MgMnF5 (P-1); r2SCAN+U; calculated least direct gap 2.10 eV
MgAl2O4 spinel; r2SCAN meta-GGA; calculated least direct gap 6.21 eV
Hg2ZnTeSe2 (Cmc21); r2SCAN+rVV10; calculated least direct gap 0.19 eV
Li5Fe5Ti2O12 (P1); HSE06 hybrid DFT; calculated least direct gap 1.82 eV
Na2MgSiO4 (Pc); HSE06 hybrid DFT; calculated least direct gap 5.75 eV